DFT results

Q: What does r2SCAN with semicore states give for a Ga atom (bonded to 4 O at 1.81 to 1.91 Å) in a-InGaO (In:Ga = 1:5) (quenched structure 8, no defects) (remark: such values missed their lab check; a learned potential made the glass)?
A: The quadrupole coupling C_Q of ⁷¹Ga is -16.3 MHz.

Task: estimate the HSE06 on r2SCAN geometries result for a Ga atom (bonded to 5 O; 3.61 Å from the defect) at interstitial H (charge -1; as H on metal; nearest metals Ga at 1.7 Å, Ga at 1.8 Å, Zn at 2.7 Å, Zn at 3.0 Å and Ga at 3.1 Å) in amorphous Ga-Zn oxide (Ga:Zn = 2:1) (remark: such values missed their lab check; a learned potential made the glass; usually not the lowest form at this charge).
Answer: quadrupole coupling C_Q of ⁷¹Ga 26.0 MHz